{"compound": "α-cristobalite SiO2(101) with 2.4 OSiMe3 and 2.4 OH per nm²", "system": "C atom (in a molecule with no bond to the surface; bonded to 3 H and N; one of 4 alike) of intact adsorbed Zr(NEtMe)4, coverage 0.61 per nm²", "method": "r2SCAN+rVV10", "remark": "one of several forms of this termination", "shortest C-H bond distance [Å]": 1.09, "longest C–H bond length [Å]": 1.10, "d_C-N [Å]": 1.44, "height z (z = 0 at the top heavy atom of the adsorbate-free surface) [Å]": 3.2}
{"compound": "hydroxyl-terminated α-Al2O3(0001) at a bridging OH coverage of 15.3 nm⁻²", "system": "C atom (in a molecule with no bond to the surface; bonded to 3 H and C) of intact adsorbed HexSH, at a coverage of 0.73/nm²", "method": "r2SCAN+rVV10", "shortest C-H bond distance [Å]": 1.09, "longest C–H bond length [Å]": 1.10, "C-C bond distance [Å]": 1.52, "height z (z = 0 at the top heavy atom of the adsorbate-free surface) [Å]": 3.1}